compound	system	method	remark	result
amorphous-phase SnO$_2$	reaction Sn-O + H2O → Sn-OH + H-O of one molecule with one Sn-O bond, at one 2.22 Å bond picked as typical, with the attacked Sn bonded to 7 O, and the leaving O to 3 Sn at angles of 113° and 139° to the bond, at the transition state	r²SCAN+rVV10	a learned potential made the glass; the attacked bond doesn't fully break	imaginary wavenumber with the rest of the glass held still 648 cm-1; distance from the attacked Sn to the leaving O 3.13 Å; distance from the attacked Sn to the molecule's O 2.07 Å; distance from the molecule's O to the transferred H 2.10 Å; distance from the leaving O to the transferred H 0.96 Å
amorphous Hf2Si2O5N2	reaction Si-O + HCl → Si-Cl + H-O of one molecule with one Si-O bond, at one 1.61 Å bond picked for a low transition state, with the attacked Si bonded to 3 O and 1 N, and the leaving O to 2 Si at an angle of 176° to the bond, at the transition state	r²SCAN+rVV10	a learned potential made the glass; the attacked bond doesn't fully break; a higher saddle may lie on the way	imaginary wavenumber with the rest of the glass held still 413 cm-1; distance from the attacked Si to the leaving O 1.74 Å; distance from the attacked Si to the molecule's Cl 2.58 Å; distance from the molecule's Cl to the transferred H 1.61 Å; distance from the leaving O to the transferred H 1.18 Å
amorphous-phase GeSe	reaction Ge-Se + H2 → Ge-H + H-Se of one molecule with one Ge-Se bond, at one 2.53 Å bond picked for a low transition state, with the attacked Ge bonded to 2 Se and 1 Ge, and the leaving Se to 2 Ge at an angle of 99° to the bond, at the transition state	r²SCAN+rVV10	a learned potential made the glass; the highest of 2 saddles; a higher saddle may lie on the way	imaginary wavenumber with the rest of the glass held still 39 cm-1; distance from the attacked Ge to the leaving Se 3.96 Å; distance from the attacked Ge to the molecule's attacking H 1.77 Å; distance from the molecule's attacking H to the transferred H 0.95 Å; distance from the leaving Se to the transferred H 1.78 Å
amorphous-phase Si$_4$O$_5$N$_2$	reaction Si-O + H2 → Si-H + H-O of one molecule with one Si-O bond, at one 1.69 Å bond picked for a low transition state, with the attacked Si bonded to 3 N and 1 O, and the leaving O to 2 Si at an angle of 94° to the bond, at the transition state	r²SCAN+rVV10	a learned potential made the glass; other bonds change too	imaginary wavenumber with the rest of the glass held still 706 cm-1; distance from the attacked Si to the leaving O 2.08 Å; distance from the attacked Si to the molecule's attacking H 1.67 Å; distance from the molecule's attacking H to the transferred H 0.88 Å; distance from the leaving O to the transferred H 1.43 Å
amorphous-phase InGaZnO$_4$	reaction In-O + H2S → In-SH + H-O of one molecule with one In-O bond, at one 2.19 Å bond picked as typical, with the attacked In bonded to 6 O, and the leaving O to 4 In at angles of 108°, 112° and 139° to the bond, at the transition state	r²SCAN+rVV10	a learned potential made the glass; other bonds change too; the attacked bond doesn't fully break	imaginary wavenumber with the rest of the glass held still 219 cm-1; distance from the attacked In to the leaving O 2.38 Å; distance from the attacked In to the molecule's S 2.71 Å; distance from the molecule's S to the transferred H 1.37 Å; distance from the leaving O to the transferred H 1.64 Å
BPSG (Si$_{28}$B$_6$P$_4$O$_{75}$ model, Si:B:P = 14:3:2)	reaction B-O + CH3OH → B-OCH3 + H-O of one molecule with one B-O bond, at one 1.38 Å bond picked for a low transition state, with the attacked B bonded to 3 O, and the leaving O to 1 B and 1 Si at an angle of 127° to the bond, at the transition state	r²SCAN+rVV10	the glass is a bond-switching model	imaginary wavenumber with the rest of the glass held still 1082 cm-1; distance from the attacked B to the leaving O 1.70 Å; distance from the attacked B to the molecule's O 1.52 Å; distance from the molecule's O to the transferred H 1.25 Å; distance from the leaving O to the transferred H 1.19 Å
amorphous-phase HfO$_2$	reaction Hf-O + H2S → Hf-SH + H-O of one molecule with one Hf-O bond, at one 2.08 Å bond picked for a low transition state and for a low product, with the attacked Hf bonded to 6 O, and the leaving O to 3 Hf at angles of 106° and 147° to the bond, at the transition state	r²SCAN+rVV10	a learned potential made the glass; other bonds change too; the highest of 2 saddles; the attacked bond doesn't fully break; a higher saddle may lie on the way	imaginary wavenumber with the rest of the glass held still 442 cm-1; distance from the attacked Hf to the leaving O 2.12 Å; distance from the attacked Hf to the molecule's S 2.66 Å; distance from the molecule's S to the transferred H 2.65 Å; distance from the leaving O to the transferred H 0.97 Å
hydrogenated amorphous carbon (a-C:H, 36 at.% H, C$_{96}$H$_{54}$ cell)	reaction C-C + HBr → C-Br + H-C of one molecule with one C-C bond, at one 1.58 Å bond picked for a low transition state, with the attacked C bonded to 1 H and 2 C, and the leaving C to 4 C at angles of 91°, 113° and 133° to the bond, at the transition state	r²SCAN+rVV10	the glass is a bond-switching model; the highest of 2 saddles	imaginary wavenumber with the rest of the glass held still 890 cm-1; distance from the attacked C to the leaving C 1.59 Å; distance from the attacked C to the molecule's Br 3.14 Å; distance from the molecule's Br to the transferred H 1.66 Å; distance from the leaving C to the transferred H 2.81 Å
amorphous GeSe2	reaction Ge-Se + H2O → Ge-OH + H-Se of one molecule with one Ge-Se bond, at one 2.4 Å bond picked as typical, with the attacked Ge bonded to 4 Se, and the leaving Se to 2 Ge at an angle of 101° to the bond, at the transition state	r²SCAN+rVV10	a learned potential made the glass; the highest of 2 saddles	imaginary wavenumber with the rest of the glass held still 90 cm-1; distance from the attacked Ge to the leaving Se 3.19 Å; distance from the attacked Ge to the molecule's O 2.11 Å; distance from the molecule's O to the transferred H 0.99 Å; distance from the leaving Se to the transferred H 2.30 Å
amorphous-phase WO$_3$	reaction W-O + H2S → W-SH + H-O of one molecule with one W-O bond, at one 1.93 Å bond picked as typical, with the attacked W bonded to 6 O, and the leaving O to 2 W at an angle of 109° to the bond, at the transition state	r²SCAN+rVV10	a learned potential made the glass; its cells are open ones, with large voids; the attacked bond doesn't fully break; a higher saddle may lie on the way	imaginary wavenumber with the rest of the glass held still 921 cm-1; distance from the attacked W to the leaving O 2.07 Å; distance from the attacked W to the molecule's S 2.69 Å; distance from the molecule's S to the transferred H 1.60 Å; distance from the leaving O to the transferred H 1.21 Å
amorphous-phase La$_2$O$_3$	reaction La-O + NH3 → La-NH2 + H-O of one molecule with one La-O bond, at one 2.46 Å bond picked as typical, with the attacked La bonded to 7 O, and the leaving O to 4 La at angles of 104°, 106° and 135° to the bond, at the transition state	r²SCAN+rVV10	a learned potential made the glass; other bonds change too; the attacked bond doesn't fully break	imaginary wavenumber with the rest of the glass held still 955 cm-1; distance from the attacked La to the leaving O 2.50 Å; distance from the attacked La to the molecule's N 2.95 Å; distance from the molecule's N to the transferred H 1.30 Å; distance from the leaving O to the transferred H 1.26 Å
amorphous Nb2O5	reaction Nb-O + H2 → Nb-H + H-O of one molecule with one Nb-O bond, at one 3.99 Å bond picked for a low transition state, with the attacked Nb bonded to 6 O, and the leaving O to 2 Nb at angles of 55° and 167° to the bond, at the transition state	r²SCAN+rVV10	a learned potential made the glass; other bonds change too; reducing the cations instead may be far more favourable; the attacked bond doesn't fully break	imaginary wavenumber with the rest of the glass held still 860 cm-1; distance from the attacked Nb to the leaving O 3.59 Å; distance from the attacked Nb to the molecule's attacking H 1.94 Å; distance from the molecule's attacking H to the transferred H 0.99 Å; distance from the leaving O to the transferred H 1.25 Å